At the transition-state theory on r2SCAN+rVV10 level, the reaction Si-Si + HF → Si-F + H-Si of one molecule with one Si-Si bond in amorphous Si$_{52}$N$_{56}$H$_{16}$ (a model of Si-rich SiN:H at 13 at.% H concentration) (at one representative 2.34 Å bond, attacked Si coordinated to 3 N and 1 Si, leaving Si coordinated to 3 N and 1 Si at 94°, 101° and 129° to that bond) (remark: not checked against measurements; the glass is a bond-switching model; other bonds change too; the highest of 2 saddles; no tunnelling or back reaction) shows a log10 of the attempt frequency in s⁻¹ at 900 °C, including the zero-point energy factor of 13.2. At the transition-state theory on r2SCAN+rVV10 level, the reaction Si-OH + H2 → Si-H + H2O of one molecule with one Si-OH bond in amorphous SiO2 with one OH group to six Si (modelled as Si36O75H6) (at one 1.62 Å bond picked as typical, with the attacked Si bonded to 4 O, and the leaving O to 1 H and 1 Si at an angle of 124° to the bond) (remark: not checked against measurements; the glass is a bond-switching model; no tunnelling or back reaction) shows a log10 of the attempt frequency in s⁻¹ at 900 °C, including the zero-point energy factor of 11.3. At the transition-state theory on r2SCAN+rVV10 level, the reaction Si-O + HCl → Si-Cl + H-O of one molecule with one Si-O bond in amorphous Si2N2O (at one 1.63 Å bond picked for a low transition state, with the attacked Si bonded to 3 O and 1 N, and the leaving O to 2 Si at an angle of 122° to the bond) (remark: not checked against measurements; a learned potential made the glass; the attacked bond doesn't fully break; no tunnelling or back reaction) shows a log10 of the attempt frequency in s⁻¹ at 25 °C, including the zero-point energy factor of 13.9, a log10 rate coefficient (s⁻¹, molecule already at the bond, 400 °C) of 6.9, a reaction rate per bond at 400 °C in equilibrium with a gas reservoir at 1 bar (log10 of the value in s⁻¹) of -0.6, a log10 of the attempt frequency in s⁻¹ at 400 °C, including the zero-point energy factor of 13.3, a log10 rate coefficient (s⁻¹, molecule already at the bond, 900 °C) of 9.5 and a reaction rate per bond at 900 °C in equilibrium with a gas reservoir at 1 bar (log10 of the value in s⁻¹) of 2.1. At the transition-state theory on r2SCAN+rVV10 level, the reaction Si-CH3 + H2O → Si-OH + CH4 of one molecule with one Si-CH3 bond in hydrogenated amorphous silicon carbide (a-SiC:H, 42 at.% H, Si$_{40}$C$_{44}$H$_{60}$ cell) (for cleavage of one typical 1.88 Å bond between the attacked Si center with 1 H and 3 C ligands and a leaving C connected to 3 H and 1 Si at 109, 111 and 115 degrees to that bond) (remark: not checked against measurements; the glass is a bond-switching model; no tunnelling or back reaction) shows a log10 of the attempt frequency in s⁻¹ at 900 °C, including the zero-point energy factor of 12.7. According to transition-state theory on r2SCAN+rVV10, the reaction Si-CH3 + NH3 → Si-NH2 + CH4 of one molecule with one Si-CH3 bond in p-OSG (SiCOH) with 2 CH3 per 3 Si (cell composition Si$_{27}$C$_{18}$O$_{45}$H$_{54}$) (at a typical Si–C linkage of 1.84 Å, target Si bonded to 3 O and 1 C, leaving C to 3 H and 1 Si, with Si–C–X angles of 111°, 111° and 112°) (remark: not checked against measurements; the glass is a bond-switching model; no tunnelling or back reaction) has a log10 of the attempt frequency in s⁻¹ at 25 °C, including the zero-point energy factor of 12.7, a log10 rate coefficient (s⁻¹, molecule already at the bond, 400 °C) of -7.2, a reaction rate per bond at 400 °C in equilibrium with a gas reservoir at 1 bar (log10 of the value in s⁻¹) of -11.0, a log10 of the attempt frequency in s⁻¹ at 400 °C, including the zero-point energy factor of 11.6, a log10 rate coefficient (s⁻¹, molecule already at the bond, 900 °C) of 0.5 and a reaction rate per bond at 900 °C in equilibrium with a gas reservoir at 1 bar (log10 of the value in s⁻¹) of -3.8. At the transition-state theory on r2SCAN+rVV10 level, the reaction P-O + HCl → P-Cl + H-O of one molecule with one P-O bond in P-doped silica glass (PSG, atomic P/Si = 1/8, Si$_{32}$P$_{4}$O$_{74}$ supercell) (at one 1.58 Å bond selected for low product energy, attacked P coordinated by 4 O, leaving O by 1 P and 1 Si, P–O–Si angle 143°) (remark: not checked against measurements; the glass is a bond-switching model; rough, as the saddle's unstable mode wasn't resolved; no tunnelling or back reaction) shows a log10 of the attempt frequency in s⁻¹ at 900 °C, including the zero-point energy factor of 12.7. At the transition-state theory on r2SCAN+rVV10 level, the reaction Si-H + CH3OH → Si-OCH3 + H2 of one molecule with one Si-H bond in hydrogenated amorphous silicon carbonitride (SiCN:H) with 39% H (modelled as Si36N22C28H54) (at one 1.49 Å bond picked for a low product, with the attacked Si bonded to 1 H, 1 N and 2 C, and the leaving H to 1 Si) (remark: not checked against measurements; the glass is a bond-switching model; no tunnelling or back reaction) shows a log10 of the attempt frequency in s⁻¹ at 900 °C, including the zero-point energy factor of 12.6. According to transition-state theory on r2SCAN+rVV10, the reaction Si-O + H2O → Si-OH + H-O of one molecule with one Si-O bond in amorphous SiO_x (x = 1.5) in a supercell of composition Si$_{44}$O$_{66}$ (one bond picked for low TS energy, r = 1.65 Å, attacked Si coordination: 3 O + 1 Si, leaving O coordination: 2 Si, angle at leaving atom: 121°) (remark: not checked against measurements; the glass is a bond-switching model; the highest of 2 saddles; no tunnelling or back reaction) has a log10 of the attempt frequency in s⁻¹ at 25 °C, including the zero-point energy factor of 13.8, a log10 rate coefficient (s⁻¹, molecule already at the bond, 400 °C) of 4.4, a reaction rate per bond at 400 °C in equilibrium with a gas reservoir at 1 bar (log10 of the value in s⁻¹) of 0.5, a log10 of the attempt frequency in s⁻¹ at 400 °C, including the zero-point energy factor of 12.9, a log10 rate coefficient (s⁻¹, molecule already at the bond, 900 °C) of 7.7 and a reaction rate per bond at 900 °C in equilibrium with a gas reservoir at 1 bar (log10 of the value in s⁻¹) of 2.5. According to transition-state theory on r2SCAN+rVV10, the reaction Si-O + NH3 → Si-NH2 + H-O of one molecule with one Si-O bond in amorphous SiO_x (x = 1.75) in a supercell of composition Si$_{40}$O$_{70}$ (one representative site, d(Si–O) = 1.61 Å, ∠Si–O–Si = 142°, attacked Si bound to 4 O, leaving O to 2 Si) (remark: not checked against measurements; the glass is a bond-switching model; other bonds change too; includes the molecule's move from another atom, where it may react more easily; rough, as the saddle's unstable mode wasn't resolved; no tunnelling or back reaction) has a log10 of the attempt frequency in s⁻¹ at 25 °C, including the zero-point energy factor of 14.2, a log10 rate coefficient (s⁻¹, molecule already at the bond, 400 °C) of -3.0, a log10 of the attempt frequency in s⁻¹ at 400 °C, including the zero-point energy factor of 13.2, a log10 rate coefficient (s⁻¹, molecule already at the bond, 900 °C) of 3.6 and a log10 of the attempt frequency in s⁻¹ at 900 °C, including the zero-point energy factor of 12.9. According to transition-state theory on r2SCAN+rVV10, the reaction Si-O + HCl → Si-Cl + H-O of one molecule with one Si-O bond in SiO$_{2}$ glass (one representative site, d(Si–O) = 1.62 Å, ∠Si–O–Si = 140°, attacked Si bound to 4 O, leaving O to 2 Si) (remark: not checked against measurements; a learned potential made the glass; the attacked bond doesn't fully break; no tunnelling or back reaction) has a log10 of the attempt frequency in s⁻¹ at 25 °C, including the zero-point energy factor of 9.9, a log10 rate coefficient (s⁻¹, molecule already at the bond, 400 °C) of -4.2, a reaction rate per bond at 400 °C in equilibrium with a gas reservoir at 1 bar (log10 of the value in s⁻¹) of -7.1, a log10 of the attempt frequency in s⁻¹ at 400 °C, including the zero-point energy factor of 10.5, a log10 rate coefficient (s⁻¹, molecule already at the bond, 900 °C) of 2.2 and a reaction rate per bond at 900 °C in equilibrium with a gas reservoir at 1 bar (log10 of the value in s⁻¹) of -1.7. At the transition-state theory on r2SCAN+rVV10 level, the reaction Si-C + NH3 → Si-NH2 + H-C of one molecule with one Si-C bond in organosilicate glass (SiCOH) with CH2 as a quarter of its bridges (modelled as Si32C16O48H32) (at one 1.87 Å bond picked as typical, with the attacked Si bonded to 2 O and 2 C, and the leaving C to 2 H and 2 Si at angles of 109°, 110° and 111° to the bond) (remark: not checked against measurements; the glass is a bond-switching model; no tunnelling or back reaction) shows a log10 of the attempt frequency in s⁻¹ at 25 °C, including the zero-point energy factor of 12.1, a log10 rate coefficient (s⁻¹, molecule already at the bond, 400 °C) of -9.1, a reaction rate per bond at 400 °C in equilibrium with a gas reservoir at 1 bar (log10 of the value in s⁻¹) of -11.5, a log10 of the attempt frequency in s⁻¹ at 400 °C, including the zero-point energy factor of 10.9, a log10 rate coefficient (s⁻¹, molecule already at the bond, 900 °C) of -1.0 and a reaction rate per bond at 900 °C in equilibrium with a gas reservoir at 1 bar (log10 of the value in s⁻¹) of -4.2. At the transition-state theory on r2SCAN+rVV10 level, the reaction Si-O + H2O → Si-OH + H-O of one molecule with one Si-O bond in HfSiO$_{4}$ glass (attack on Si with 4 O ligands, at one bond of length 1.65 Å selected for a low TS, leaving O attached to 1 Si and 2 Hf at 102° and 127° relative to the bond) (remark: not checked against measurements; a learned potential made the glass; other bonds change too; the highest of 2 saddles; includes the molecule's move from another atom, where it may react more easily; rough, as the saddle's unstable mode wasn't resolved; the attacked bond doesn't fully break; a higher saddle may lie on the way; no tunnelling or back reaction) shows a log10 of the attempt frequency in s⁻¹ at 25 °C, including the zero-point energy factor of 13.1, a log10 of the attempt frequency in s⁻¹ at 400 °C, including the zero-point energy factor of 13.0 and a log10 of the attempt frequency in s⁻¹ at 900 °C, including the zero-point energy factor of 13.0.